Calculated properties

CuScW$_{2}$O$_{8}$ (copper scandium tungsten oxide) [P-1]; DFT (r2SCAN); calculated minimum vertical gap between the valence and conduction bands: 1.26 eV; bandgap calculated with spin–orbit coupling (SOC): 1.08 eV
SrBiNpO$_{6}$ (strontium bismuth neptunium oxide) [P-31c]; DFT (r2SCAN); calculated minimum vertical gap between the valence and conduction bands: 1.40 eV; bandgap calculated with spin–orbit coupling (SOC): 1.16 eV
SbSCl$_{9}$ [R-3m]; hybrid DFT (HSE06); calculated minimum vertical gap between the valence and conduction bands: 3.04 eV; bandgap calculated with spin–orbit coupling (SOC): 3.04 eV; calculated minimum direct band gap with spin-orbit coupling: 3.04 eV
LiHf(CO$_{3}$)(PO$_{4}$) [Pmn2$_{1}$]; DFT (r2SCAN); calculated minimum vertical gap between the valence and conduction bands: 5.77 eV; bandgap calculated with spin–orbit coupling (SOC): 5.67 eV